Calculated properties

Compound & Symmetry & Case & Theory & Remark & Result \\
\hline
pre-reaction complex of the gas-phase ligand exchange TaHBr4 + AlH3 → TaH2Br3 + AlH2Br & - & spin singlet & PBE0-D3(BJ)//ωB97X-D3(BJ) & not checked against measurements & enthalpy at 298 K relative to the separated reactants -129.3 kJ/mol \\
Si-terminated tetragonal WSi2(112) with one W atom 5.1 Å below the surface replaced by Nb & - & - & rev-vdW-DF2 & - & height of Nb above the clean surface's top atoms -5.10 Å; displacement of Nb from the lattice site 0.01 Å; distance from Nb to the nearest Si 2.60 Å; distance from Nb to the nearest W 3.22 Å; Bader charge of Nb 0.72 e; largest displacement of a host atom 0.18 Å \\
silicon & - & As–Se defect pair (As_Si–Se_Si), ground-state structure at each charge state q & DD-r²SCAN & - & relaxation volume (charge 0) 7.8 Å³; slope of the formation energy with tensile biaxial strain in the (001) plane (charge 0) -61 meV/%; slope of the formation energy with tensile strain under uniaxial stress along [110] (charge 0, minimum over orientations) -63 meV/%; slope of the formation energy with tensile strain under uniaxial stress along [110] (charge 0, maximum over orientations) 6 meV/% \\
β-Si3N4(0001) with 6.0 NH2 and 6.0 NH per nm² & - & reaction N-SiH2(NEt2)* + N2H4 → N-SiH2(NHNH2)* + HNEt2 (co-reactant's ligand exchange; following N-H* + SiH2(NEt2)2 → N-SiH2(NEt2)* + HNEt2; the grafted Si is bonded to one NH of the surface), 1.50 nm² cell & r²SCAN+rVV10 & not checked against measurements & adsorption energy before reaction (negative if bound) -0.47 eV; reaction energy (from the separated reactants to the separated products) -0.04 eV; reaction energy (from the separated reactants to the adsorbed products, before desorption) -0.35 eV; desorption energy of the gaseous product 0.32 eV \\
β-Ga2O3 (C2/m) with Te on 4.17% of the Ga sites (1.6×10²¹ cm⁻³) & - & periodic array of neutral dopants, site beside 6 O, at the undoped r2SCAN lattice, site symmetry m, no spin-orbit coupling & LAK on r²SCAN geometries & not checked against measurements; another form is close in energy, and other methods may prefer it & shift of the valence band edge on doping (aligned at the host's cores) -0.032 eV; spectral weight kept by the valence band edge 93 %; share of the valence band edge on Te 0.1 %; spin splitting of the valence band edge (minority minus majority) 0.013 eV \\
amorphous In-Ga oxide (In:Ga = 3:1) & - & O atom (bonded to 4 In; 2.73 Å from the defect) at an O vacancy (charge 0; the missing O was bonded to 3 In and 1 Ga; nearest metals In at 1.8 Å, In at 2.0 Å, Ga at 2.1 Å, In at 2.7 Å and Ga at 3.7 Å) & LAK on r²SCAN geometries & such values missed their lab check; a learned potential made the glass; it may ionize in a larger cell & quadrupole coupling C_Q of ¹⁷O 6.29 MHz \\
pristine InP(110) & - & S atom (in F3S, which has no bond to the surface; bonded to 3 F) of reacted SF6 (split into F3S (with no bond to the surface), 2 × F (on In) and F (on P)), adsorbed at an areal density of 0.68/nm² & r²SCAN ΔSCF on r²SCAN+rVV10 geometries & not checked against measurements; other products may be lower & initial-state part of the S 2p3/2 shift (relative to S bonded to 6 F in gaseous SF6) -2.79 eV \\
monoclinic zirconium oxide & - & La–vacancy defect pair (La_Zr–V_O), charge -2, spin 1/2, on the O site with 3 Zr at a mean 2.09 Å, about C1 symmetry, nucleus: Zr with 6 O at 2.16 to 2.46 Å, with the most spin & DFT-HSE06 & hardly checked against measurements for such a metal; the orbital term is left out, and may be large; the isotropic part lacks core polarization & axial ⁹¹Zr hyperfine coupling b (A∥ = a + 2b) 12.9 MHz \\
CaNiIn4 & Cmcm & - & PBEsol + Boltzmann transport & the same calculation in r2SCAN missed its lab check & phonon-limited resistivity at 373 K (along a) 11.8 μΩ cm; phonon-limited resistivity at 373 K (along b) 24.9 μΩ cm; phonon-limited resistivity at 373 K (along c) 18.2 μΩ cm; phonon-limited resistivity at 373 K (averaged over directions) 16.7 μΩ cm \\
O-vacancy defect near the interface of an amorphous La2O3 film on amorphous HfO2 & - & z = 0.5 Å into amorphous HfO2, with z = 0 at interface 1 & TASK & one site in one model; the glass itself may hold the carrier; the same calculation in HSE06 missed its lab check & transition level above valence band of amorphous La2O3 (-1/-2) 3.96 eV \\
interstitial H near the interface of amorphous La2O3 on amorphous SiO2 & - & 4.2 Å into the amorphous SiO2 from interface 1, bonded to 1 O at charge +1, bonded to 1 Si at charge -1 & DFT-HSE06 & one site in one model; a metastable level; its depth differs with its charge; this method missed its lab check; includes rebonding & mass-weighted displacement ΔQ between the charge states (0/-1) 10.9 amu^½ Å \\
the gas-phase abstraction SiH3N(CH3)2 + Br → SiH2N(CH3)2 + HBr & - & - & collision-limit rate theory on ωB97M-V//ωB97X-D3(BJ) & no saddle was found, and the real rate may be far lower & log10 of an upper bound on the reaction probability per collision (100 °C, high-pressure limit) -1.1; log10 of an upper bound on the reaction probability per collision (200 °C, high-pressure limit) -0.6; log10 of an upper bound on the reaction probability per collision (300 °C, high-pressure limit) -0.4; log10 of an upper bound on the reaction probability per collision (400 °C, high-pressure limit) -0.3 \\